First-principles data

According to r²SCAN+rVV10, Ca5Sb2Te2 (100) (space group Cmce, no. 64) has a surface energy γ of 0.63 J m⁻².
At the r²SCAN, against HSE06's band edges level, nickel incorporated on the germanium sublattice (Ni_Ge) in ordered Sn0.75Ge0.25O2 (space group Immm, no. 71) shows an acceptor energy level E_A measured from the top of the valence band of 1.75 eV and a trap depth of the deepest defect level, relative to the nearest band edge of 1.13 eV.
According to r²SCAN, CaAcIn (11-23) (space group P6_3/mmc, no. 194) has a surface energy γ of 0.87 J m⁻².
According to RPBE, V3N2 (11-23) (space group R-3c, no. 167) has a hydrogen adsorption energy calculated with the RPBE functional of -0.59 eV.